- CsRb3Gd4Se8 (space group R-3m): PBEsol K_0 38 GPa
- trigonal Fe-Co-Pd compound Fe3Co3Pd4 (space group No. 156): PBEsol net spin moment 1.43 Bohr magnetons per atom